crystal  symmetry  functional  remark  energy of mixing from Sr2CoPdN and Ba2CoPdN in the P4/mmm structure [meV/atom]
BaSrCoPdN  Imma  r2SCAN  doubtful: the cell and its end members may not have kept one structure  16.06